Task: estimate the PBE+D4 result for zinc-blende CdSe(110) [#216] (6.5 Å film).
Answer: CBM depth below vacuum 4.1 eV
When CdSe (hexagonal, P63mc) is measured, the electron affinity is 4.95 eV.

Q: What does LAK give for a nanosheet of SnGeSb$_4$Se$_8$ (remark: doubtful)?
A: The CBM depth below vacuum is 4.6 eV.